Computed values

| formula | space group | system | functional | film refractive index at 233 nm | k$_{film}$(233 nm) |
|---|---|---|---|---|---|
| Cu$_2$GaO$_2$(BO$_3$) | P2$_1$/c, #14 | gap: HSE06, wavelength: 233, period: 94, width: 28, height: 141 | r2SCAN+U with the gap of HSE06, with independent particles | 2.22 | 0.49 |